Simulation summary

Task: estimate the r2SCAN result for Cs5AgS2 (P21/c).
Answer: crystallographic density D_x 3.86 g cm⁻³, energy relative to the most stable decomposition products 39 meV atom⁻¹ and cohesive energy of the solid 2.41 eV per atom

Task: estimate the r2SCAN+rVV10 result for La2Th2Pu (Immm).
Answer: crystallographic density D_x 10.37 g cm⁻³, energy relative to the most stable decomposition products 45 meV atom⁻¹, cohesive energy of the solid 4.93 eV per atom and N(E_F) 1.52 per eV per atom

Task: estimate the r2SCAN+U result for Al1 Fe3 O6 (Pna2₁, no. 33).
Answer: crystallographic density D_x 4.66 g cm⁻³ and energy relative to the most stable decomposition products 30 meV atom⁻¹

Q: What does r2SCAN+U give for In1 Mo1 O4 Zn1 (Imma, no. 74)?
A: The crystallographic density D_x is 6.52 g cm⁻³ and the energy relative to the most stable decomposition products is 61 meV atom⁻¹.

Task: estimate the r2SCAN result for Al1 B1 Hf1 O5 (P2₁/c, no. 14).
Answer: crystallographic density D_x 6.14 g cm⁻³, energy relative to the most stable decomposition products 182 meV atom⁻¹ and cohesive energy of the solid 6.89 eV per atom

Task: estimate the r2SCAN result for B1 Fe4 Sc1 (P6/mmm, no. 191).
Answer: crystallographic density D_x 6.26 g cm⁻³, energy relative to the most stable decomposition products 87 meV atom⁻¹, cohesive energy of the solid 4.99 eV per atom and N(E_F) 0.38 per eV per atom

Task: estimate the r2SCAN+rVV10 result for Sc4Ge4NO2F27 (P1).
Answer: crystallographic density D_x 3.07 g cm⁻³ and cohesive energy of the solid 4.86 eV per atom

Q: What does r2SCAN give for Al1 Co5 Ni6 (Pmmm, no. 47)?
A: The crystallographic density D_x is 8.66 g cm⁻³, the energy relative to the most stable decomposition products is 23 meV atom⁻¹, the cohesive energy of the solid is 4.73 eV per atom and the N(E_F) is 0.72 per eV per atom.

Task: estimate the r2SCAN+rVV10 result for Au2 F6 O2 (I4₁/a, no. 88).
Answer: crystallographic density D_x 5.55 g cm⁻³, energy relative to the most stable decomposition products 46 meV atom⁻¹, cohesive energy of the solid 2.75 eV per atom and N(E_F) 0.18 per eV per atom

Task: estimate the r2SCAN+rVV10 result for ordered Hg₀.₄Cd₀.₆Se (P3m1, no. 156).
Answer: crystallographic density D_x 6.57 g cm⁻³, energy relative to the most stable decomposition products 11 meV atom⁻¹, cohesive energy of the solid 2.43 eV per atom and N(E_F) 0.00 per eV per atom

Q: What does r2SCAN+rVV10 give for Bi2 Cu4 O1 (C2/m, no. 12)?
A: The crystallographic density D_x is 9.69 g cm⁻³, the energy relative to the most stable decomposition products is 91 meV atom⁻¹, the cohesive energy of the solid is 3.73 eV per atom and the N(E_F) is 0.28 per eV per atom.

Q: What does r2SCAN give for Mg4Ru2O9 (P-3c1)?
A: The crystallographic density D_x is 4.71 g cm⁻³, the energy relative to the most stable decomposition products is 6 meV atom⁻¹ and the cohesive energy of the solid is 5.10 eV per atom.

Task: estimate the r2SCAN+rVV10 result for Ge2 Mo1 P6 (P1̄, no. 2).
Answer: crystallographic density D_x 4.54 g cm⁻³, energy relative to the most stable decomposition products 79 meV atom⁻¹ and cohesive energy of the solid 4.09 eV per atom

Q: What does r2SCAN give for As2 Au1 In3 Te2 (P4̄2m, no. 111)?
A: The crystallographic density D_x is 6.23 g cm⁻³, the energy relative to the most stable decomposition products is 9 meV atom⁻¹ and the cohesive energy of the solid is 2.97 eV per atom.

Task: estimate the r2SCAN+U result for Fe6 Ni3 O15 Te1 (R3, no. 146).
Answer: crystallographic density D_x 5.69 g cm⁻³ and energy relative to the most stable decomposition products 17 meV atom⁻¹

Task: estimate the r2SCAN+U+rVV10 result for O4 Pb3 Ti1 (P2₁/m, no. 11) (without spin polarization).
Answer: crystallographic density D_x 9.02 g cm⁻³ and N(E_F) 0.08 per eV per atom

Task: estimate the r2SCAN result for Cr1 Ta1 Ti1 (Imma, no. 74).
Answer: crystallographic density D_x 9.53 g cm⁻³, cohesive energy of the solid 5.19 eV per atom and N(E_F) 1.214 per eV per atom

Q: What does r2SCAN give for N5 Nb3 (C2/m, no. 12) (without spin polarization)?
A: The crystallographic density D_x is 5.58 g cm⁻³ and the cohesive energy of the solid is 6.41 eV per atom.

Task: estimate the r2SCAN+rVV10 result for Ag1 Mg1 Sb1 (F4̄3m, no. 216).
Answer: crystallographic density D_x 6.19 g cm⁻³, cohesive energy of the solid 2.85 eV per atom and N(E_F) 0.122 per eV per atom

Task: estimate the r2SCAN+rVV10 result for InAlBi2 (R-3m).
Answer: crystallographic density D_x 6.57 g cm⁻³, energy relative to the most stable decomposition products 104 meV atom⁻¹, cohesive energy of the solid 2.79 eV per atom and N(E_F) 0.05 per eV per atom

Task: estimate the r2SCAN result for Co1 Cr1 Ir1 Pd1 Pt1 Zn3 (P4/nmm, no. 129).
Answer: crystallographic density D_x 12.18 g cm⁻³, energy relative to the most stable decomposition products 155 meV atom⁻¹ and cohesive energy of the solid 3.94 eV per atom

Task: estimate the r2SCAN+rVV10 result for Ga1 N1 O4 Sn1 (P2₁, no. 4).
Answer: crystallographic density D_x 5.08 g cm⁻³, energy relative to the most stable decomposition products 31 meV atom⁻¹ and cohesive energy of the solid 4.84 eV per atom

Task: estimate the r2SCAN result for Be13 C5 N2 (P3̄m1, no. 164).
Answer: crystallographic density D_x 2.42 g cm⁻³, energy relative to the most stable decomposition products 49 meV atom⁻¹ and cohesive energy of the solid 5.32 eV per atom

Q: What does r2SCAN give for Cu1 Fe1 Mn1 Ru1 Ti2 (P4/mmm, no. 123)?
A: The crystallographic density D_x is 7.46 g cm⁻³, the energy relative to the most stable decomposition products is 110 meV atom⁻¹, the cohesive energy of the solid is 4.86 eV per atom and the N(E_F) is 0.56 per eV per atom.

Task: estimate the PBEsol result for C3 Pt1 Ta4 (P6₃/mmc, no. 194).
Answer: crystallographic density D_x 15.89 g cm⁻³, energy relative to the most stable decomposition products 46 meV atom⁻¹ and N(E_F) 0.36 per eV per atom

Q: What does r2SCAN give for ordered Sc₀.₈Al₀.₂N (Pmn2₁, no. 31)?
A: The crystallographic density D_x is 4.11 g cm⁻³, the energy relative to the most stable decomposition products is 54 meV atom⁻¹ and the cohesive energy of the solid is 6.38 eV per atom.

Task: estimate the r2SCAN result for Ca4 Ga2 N6 Sn1 (C2/m, no. 12).
Answer: crystallographic density D_x 4.58 g cm⁻³ and cohesive energy of the solid 4.32 eV per atom

Q: What does r2SCAN+rVV10 give for Al1 C1 (P6₃/mmc, no. 194)?
A: The crystallographic density D_x is 2.83 g cm⁻³, the energy relative to the most stable decomposition products is 68 meV atom⁻¹ and the cohesive energy of the solid is 5.86 eV per atom.

Task: estimate the r2SCAN+U result for B2 Cu1 O4 (R3̄, no. 148).
Answer: crystallographic density D_x 4.26 g cm⁻³ and energy relative to the most stable decomposition products 155 meV atom⁻¹
Experimentally, B2 Cu1 O4 (tetragonal, I-42d) has a density of 3.859 g/cm³.

Task: estimate the r2SCAN result for In3 Na1 (C2/m, no. 12).
Answer: crystallographic density D_x 5.30 g cm⁻³, energy relative to the most stable decomposition products -13 meV atom⁻¹, cohesive energy of the solid 2.27 eV per atom and N(E_F) 0.21 per eV per atom

Q: What does r2SCAN+U give for O6 Ta1 Ti2 (P4̄2₁m, no. 113)?
A: The crystallographic density D_x is 6.21 g cm⁻³ and the energy relative to the most stable decomposition products is 1 meV atom⁻¹.

Task: estimate the r2SCAN result for RbAu (Fm-3m).
Answer: crystallographic density D_x 5.57 g cm⁻³, energy relative to the most stable decomposition products 75 meV atom⁻¹ and cohesive energy of the solid 2.33 eV per atom
In the lab, RbAu (CsCl type, Pm-3m) shows a density of 6.78 g/cm³.